DFT results

bare (-111) surface of monoclinic HfO$_2$, surface Hf atom (bonded to 6 O and 2 H, and to B of the adsorbate; 1.3 Å below the adsorbate-free surface's top heavy atom) beside reacted B2H6 (rearranged), coverage 0.76 per nm² by r²SCAN ΔSCF on r²SCAN+rVV10 geometries (remark: its lab check passed, but had no case like this; its calibration, in a metal, may not carry over; other products may be lower; less sure for a transition metal in a compound) → Hf 4f7/2 BE (vs. E$_{vac}$ of the adsorbate-free surface, one-point calibration to experiment) 21.67 eV
gas-phase reaction Pt(CH3)2(cod) → Pt(cyclo[CH2CH2CHCHCH2CHCHCH])(CH3) + CH4, cod: 1,5-cyclooctadiene by transition-state theory on CCSD(T)//PBE0-D3(BJ) with Lindemann falloff (remark: the same calculation in ωB97M-V missed its lab check on main-group rates; a bond opens before this saddle, over an unknown barrier) → decadic logarithm of the maximum rate coefficient in s⁻¹ at 300 °C in 100 Pa of N$_2$ -6.8
butanal adsorbed on amorphous SiO2 with 2.1 OSiMe3 and 2.1 OH per nm², coverage 0.69 per nm², intact by RPBE-D3//r²SCAN+rVV10 (remark: not checked against measurements; one small patch, and a learned potential made the glass; the surface is metastable, as it has a lower form; at best metastable, as a reacted form is lower in r2SCAN+rVV10) → E$_{slab}$+ads − E$_{slab}$ − E$_{ads}$,free -0.61 eV
silicon-substituted ZrO$_2$ in the antipolar Pbca structure with a dopant cation fraction of 6.25% and plane-by-plane filling of contiguous cation planes normal to the polar cell's b axis, stress-free, Zr30Si2O64 cell by DFT (r2SCAN) (remark: not checked against measurements) → energy difference from the polar Pca2_1 phase, E − E(Pca2_1) 17.4 meV per formula unit
ScRh$_3$ (space group Pm-3m), averaged over orientations, single crystal with fully diffuse surfaces by RPBE + a Boltzmann size-effect model (remark: not checked against measurements; its bulk resistivity comes from a calculation that missed its lab check) → film resistivity ρ at t = 5 nm, T = 295 K 24.2 uOhm cm, film resistivity ρ at t = 10 nm, T = 295 K 20.2 uOhm cm, film resistivity ρ at t = 20 nm, T = 295 K 18.1 uOhm cm, film resistivity ρ at t = 50 nm, T = 295 K 16.9 uOhm cm
amorphous In-Ga-Zn oxide (In:Ga:Zn = 2:2:1), In atom (bonded to 5 O and 1 H; to 5 O without the defect; 2.04 Å from the defect) at interstitial H (charge -1; as H on metal; nearest metals In at 1.9 Å, In at 2.0 Å, In at 2.2 Å, Zn at 2.9 Å and Ga at 3.2 Å) by LAK on r²SCAN geometries (remark: such values missed their lab check, which had only other elements; a learned potential made the glass; usually not the lowest form at this charge) → ¹¹⁵In quadrupolar coupling constant C_Q -338 MHz
reaction SiHBr$_2$(g) + e⁻ → SiBr$_2$⁺(g) + H(g) + 2e⁻ by ωB97M-V//ωB97X-D3(BJ) (remark: not checked against measurements) → E$_{th}$ (thermochemical, 0 K) 11.16 eV
AlMe2(OiPr) adsorbed on β-Si3N4(0001) with 6.0 NH2 and 6.0 NH per nm², coverage 0.67 per nm², intact by rev-vdW-DF2//r²SCAN+rVV10 (remark: not checked against measurements; counts from the monomer, though the vapour can be largely dimers) → E$_{slab}$+ads − E$_{slab}$ − E$_{ads}$,free -1.58 eV
gaseous As(tBu)Cl2, name: (tert-butyl)dichloroarsine by ωB97X-D3(BJ) → E$_{ZPE}$ 3.415 eV
amorphous indium-gallium oxide (1:1 In:Ga), O atom (bonded to 1 In and 2 Ga; 3.80 Å from the defect) at interstitial H (charge -1; as H on metal; nearest metals In at 1.8 Å, Ga at 2.7 Å, In at 2.8 Å, Ga at 2.9 Å and Ga at 3.1 Å) by DFT (r2SCAN) (remark: such values missed their lab check; a learned potential made the glass; usually not the lowest form at this charge) → ¹⁷O quadrupolar coupling constant C_Q 6.42 MHz, η (EFG) 0.34
gaseous SiH(NHMe), name: hydrido(methylamido)silicon by PBE0-D3(BJ)//ωB97X-D3(BJ) (remark: not checked against measurements) → VIE 8.52 eV, adiabatic ionization energy 8.12 eV
Ge(111) with one H atom bonded to every first-layer Ge atom, reaction Ge-H* + Hf(NMe2)4 → Ge-Hf(NMe2)3* + HNMe2 (ligand exchange on a hydrogen-ended surface), 1.25 nm² cell by transition-state theory on ωB97M-V//r²SCAN+rVV10 (remark: not checked against measurements) → log10 k (s⁻¹) for barrier crossing from the adsorbed state, 100 °C 3.9, log10 k (s⁻¹) for barrier crossing from the adsorbed state, 200 °C 5.7, log10 k (s⁻¹) for barrier crossing from the adsorbed state, 300 °C 6.8, log10 k (s⁻¹) for barrier crossing from the adsorbed state, 400 °C 7.6
pristine am-InGaZnO$_4$ surface, Cl atom (bonded to Si, and to Zn of the surface) of intact adsorbed SiCl4, coverage 0.86 per nm² by PBEsol ΔSCF on r²SCAN+rVV10 geometries (remark: not checked against measurements; one small patch, and a learned potential made the glass; at best metastable, as a reacted form is lower) → ΔE$_B$(Cl 2p3/2) relative to Si-bonded Cl in SiCl$_4$ gas -1.20 eV
antipolar Pbca phase of Hf$_{0.5}$Zr$_{0.5}$O$_2$ with Sc substituted on 18.8% of the cation sites and 4.69% of the O sites vacant for charge compensation, stress-free, one quasi-random Hf13Zr13Sc6O61 cell by r²SCAN+rVV10 → effective coordination of Sc atoms 6.2, mean bond length around Sc 2.157 angstrom, effective coordination of Hf atoms 6.6, mean bond length around Hf 2.124 angstrom, effective coordination of Zr atoms 6.6, mean bond length around Zr 2.132 angstrom
Ru (0001), bare, RuO4 adsorbed on a full inhibitor layer of butylamine (bound by BuNH2 → C4H10N* + ½ H2; 2.5 per nm²), 1.57 nm² cell by r²SCAN+rVV10 (remark: not checked against measurements) → molecular adsorption energy (negative if bound) -5.31 eV
GaN(10-10) with one OH on each surface Ga atom and one H on each surface N atom by r²SCAN ΔSCF on r²SCAN+rVV10 geometries (remark: its lab check passed, but had no case like this; its calibration, in a metal, may not carry over) → Ga 2p3/2 core-level binding energy of an interior atom about 6 Å below the surface (relative to vacuum, calibrated against one experimental peak) 1122.12 eV